Computed values

ordered Mg$_{0.5}$Cd$_{0.5}$S$_{0.5}$Se$_{0.5}$ (010) surface (Pm, #6), film thickness 6.2 Å by LDA (remark: doubtful: it includes the strain energy of another functional's geometry) => E$_{surf}$ 0.6 J/m2
ordered In$_{0.5}$Ga$_{0.5}$As (11-20) surface (R-3m, #166), film thickness 7.7 Å by HSE06 (remark: doubtful: it includes the strain energy of another functional's geometry) => E$_{surf}$ 0.3 J/m2
Ca6PdBi2 (P-62m), (10-10) surface, 14.5 Å film by r²SCAN+SOC (remark: doubtful: it includes the strain energy of another functional's geometry) => E$_{surf}$ 0.5 J/m2
IrSbS (010) surface (Pca2$_1$, #29), film thickness 18.1 Å by r²SCAN+rVV10 => E$_{surf}$ 1.9 J/m2
Ti$_2$MoAl (110) surface (P4/mmm, #123), film thickness 6.8 Å by rev-vdW-DF2 (remark: doubtful: it includes the strain energy of another functional's geometry) => E$_{surf}$ 2.3 J/m2
Sr$_2$Cu (100) surface (I4/mcm, #140), film thickness 11.4 Å by N12 (remark: doubtful: it includes the strain energy of another functional's geometry) => E$_{surf}$ 0.5 J/m2
MgHN (110) surface (Ama2, #40), film thickness 8.8 Å by HSE06 => E$_{surf}$ 1.0 J/m2
PdZn5 (Amm2), (010) surface, 5.6 Å film by r2SCAN => E$_{surf}$ 1.0 J/m2